DFT results

* Zr2PbO2 (zirconium lead oxide) (I4/mmm), neutral boron in an interstitial position, 25-atom cell: HSE06 density of states within about 0.4 eV of the Fermi energy 0.234 states/eV per atom
* Ti6Ga2As (titanium gallium arsenide) (P-62m): r²SCAN formation energy -0.63 eV per atom
* SrAgBi (F-43m), (110) surface, 12.5 Å film: r²SCAN computed minimum direct energy gap 0.277 eV
* inverse Heusler CoMn2Ge (110) surface, 8.0 Å film: vdW-DF-cx (remark: doubtful: it includes the strain energy of another functional's geometry) γ_surf 2.61 J m⁻²